AlMgO₆SiY (space group Ibca) by DFT (r2SCAN) -> formation energy from the elements -3.34 eV per atom
Sc2(CN2)3 (space group P63/mcm) by DFT (r2SCAN) -> formation energy from the elements -0.83 eV per atom
O₄₈Sn₁₆TcZr₇ (space group P3̄1m) by DFT (r2SCAN) -> formation energy from the elements -2.30 eV per atom
C₃Hg₂Sc₄ (space group P3̄m1), spin-unpolarized by DFT (r2SCAN) -> formation energy from the elements -0.50 eV per atom
PaPd6Bi (space group P4/mmm) by DFT (LDA) -> formation energy from the elements -0.54 eV per atom
BiGeO₆Sb (space group P3̄1c) by hybrid DFT (HSE06) -> formation energy from the elements -1.47 eV per atom
Bi₄Ni₆O₁₉ (space group I23) by DFT (r2SCAN) -> formation energy from the elements -0.99 eV per atom
Sr2Ir (space group I4/mcm) by DFT-PBEsol -> formation energy from the elements -0.04 eV per atom
Au₄Sn₄Zr₃ (space group I4̄2m) by DFT (r2SCAN) -> formation energy from the elements -0.51 eV per atom
Mo₂S₄Se₃ (space group C2) by r2SCAN+rVV10 -> formation energy from the elements -0.63 eV per atom
Ge₂Sr₅ (space group C2/c) by DFT (r2SCAN) -> formation energy from the elements -0.51 eV per atom
NdZnAsO (space group R-3m) by DFT (r2SCAN) -> formation energy from the elements -2.00 eV per atom
Ca3(AsO4)2 (space group R-3m) by DFT (r2SCAN) -> formation energy from the elements -2.47 eV per atom [experiment: Ca3(AsO4)2 (R3c): formation enthalpy = -796 kcal/mol (298 K)]
Al₂MgO₄ (space group R3m) by DFT (r2SCAN) -> formation energy from the elements -3.23 eV per atom [experiment: Al2MgO4 (spinel, Fd-3m): formation enthalpy = -2299.1 kJ/mol (298.15 K, about 15% inversion)]
In₁₆O₅₆PtSn₁₅ (space group R3̄m) by DFT (r2SCAN) -> formation energy from the elements -1.73 eV per atom
Al₃₅H₃N₃₆ (space group P3m1) by DFT (r2SCAN) -> formation energy from the elements -1.55 eV per atom